Compound; Symmetry; System; Method; Remark; Lowest principal value of the force dipole tensor at defect charge q = 0 (positive when it dilates the crystal) [eV]; Second-largest principal component of the elastic dipole tensor for charge state 0 (positive if the defect expands the lattice) [eV]; P_1 in the 0 charge state (elastic dipole principal values ordered P_1 ≥ P_2 ≥ P_3, positive for dilatation of the crystal) [eV]
wurtzite GaN; P63mc; Ca on Ga's site next to Mg on Ga's site, in its lowest form at each charge; r2SCAN; not checked against measurements; 13.5; 15.8; 20.2